First-principles data

With rev-vdW-DF2, we obtain for the elementary step RuO(OH)* + * → RuO$_2$* + H* on RuAl(100) with Al termination (remark: this method puts whole depositions too far uphill) a reaction energy (each species adsorbed separately) of 0.08 eV.

Calculations on a C dangling bond (backed by three Si) near the interface of nitrided SiO2 on 4H-SiC(11-20) (0.8 Å into the 4H-SiC from interface 1) with r2SCAN (remark: one site in one model; the same calculation in HSE06 failed its lab check) yield a transition level above valence band of 4H-SiC (0/-1) of 1.22 eV.

With B2GP-PLYP-D3(BJ)//ωB97X-D3(BJ), we obtain for the reaction AsH$_2$(SH)(g) + e⁻ → AsH$_2$(g) + SH⁺(g) + 2e⁻ (remark: not checked against measurements) a thermochemical threshold energy at 0 K of 12.79 eV.

With r2SCAN, we obtain for a Si vacancy near the interface of SiO2 on Si(001) under 1.5% biaxial tension (7.6 Å from interface 1 into the Si, bonded to 4 Si atoms) (remark: one site in one model; one charge is only metastable; the defect moves or rebonds away from this site; the same calculation in HSE06 missed its lab check) a transition level above valence band of Si (-1/-2) of 0.76 eV.

With RPBE, we obtain for a periodically ordered alloy containing 1 Mg_Ga per 8 Ga lattice sites in AsGa [F$\bar{4}$3m, no. 216] (Ga$_7$MgAs$_8$ (F$\bar{4}$3m), uncharged cell, pure shear stress on (111) along [11$\bar{2}$], other stresses zero) a true shear stress (at 35% shear strain) of 3.89 GPa.

Calculations on the etch step *HfF4 + *O + HF(g) + H2O(g) → *HfF4-F + *O-H + H2O(g) (HF splitting its H-F bond over HfF4 and O, with H2O as the proton's relay) on a-HfO$_2$ with an areal fluorine density of 6.7×10¹⁴ cm⁻² (initial bond lengths at one Hf site: Hf–O 1.96, 2.03, 2.03 Å, Hf–F 2.16, 2.18, 2.25, 2.43 Å, cell area 1.19 nm²) with r2SCAN+rVV10 (remark: one patch of a glass that a learned potential made; one site of one small amorphous model; the saddle covers only a later part of the step; the surface is metastable, as it has a lower form) yield a Bader charge of the reacting Hf atom at the transition state of 2.76 e and a Bader charge of the reacting F atom at the transition state of -0.74 e.

With r2SCAN+rVV10//rev-vdW-DF2, we obtain for CH$_3$CH(CH$_2$)CH$_3$* → CH$_3$C(CH$_2$)CH$_3$* + H* on Al/Ir-terminated IrAl(110) (remark: not checked against measurements) a reaction energy (each species adsorbed separately) of -0.73 eV.

With r2SCAN+rVV10, we obtain for (0001)-oriented wurtzite-type AlN between N-terminated WN(0001) electrodes at zero bias (monodomain ferroelectric 8 cation layers thick, NiAs-type WN constrained to its in-plane lattice, abrupt interfaces) (remark: not checked against measurements; an electrode reconstructed) an out-of-plane zero-field polarization of the structure in the film's middle (counted from the layered hexagonal structure) of 135.2 μC/cm² and an out-of-plane strain in the film's middle (relative to the bulk at the same in-plane lattice) of 0.0 %.

With PBEsol ΔSCF on r2SCAN+rVV10 geometries, we obtain for a C atom (in C9H24HfN3; bonded to 3 H and C; one of 3 alike) of the adsorbed product of the step O-H* + Hf(NEtMe)4 → O-Hf(NEtMe)3* + HNEtMe on α-cristobalite SiO$_2$(101) with 4.9 Q³ silanols/nm² (areal coverage of 0.61 per square nanometer) (remark: not checked against measurements; the product may have lower forms) a core-level C 1s binding-energy shift (relative to C bonded to 3 H and C in gaseous Hf(NEtMe)4) of -0.23 eV.

With r2SCAN on r2SCAN+rVV10 geometries, we obtain for a P atom (bonded to 3 H, and to Cu of the surface) of intact adsorbed PH3 on adsorbate-free Cu (111) facet (areal coverage of 1.14 per square nanometer) a Bader charge of P (ground state) of 1.54 e, a Bader charge of P (with the core hole, counting its charge) of 0.30 e and an adsorbate's gain of Bader electrons with the core hole (which overstates the charge transfer) of 0.70.

Calculations on NaTaO$_3$ perovskite ((001) film at -3% biaxial strain, space group Pna21, pseudocubic axes a ≤ b, single domain at 0 K and fixed strain) with LDA (remark: the same calculation in r2SCAN+rVV10 missed its lab check; the cell is polar, so this may be a frozen ferroelectric's response; the soft mode is very sensitive to the pseudopotentials) yield a lowest principal static permittivity of 48.1, a middle principal static permittivity of 51.7 and a highest principal static permittivity of 202.

With r2SCAN+rVV10//rev-vdW-DF2, we obtain for PH adsorbed on the Al-terminated θ-CuAl$_2$(001) surface (remark: the same calculation in rev-vdW-DF2 missed its lab check) a formation energy (against PH3(g) and H2(g)) of -1.35 eV.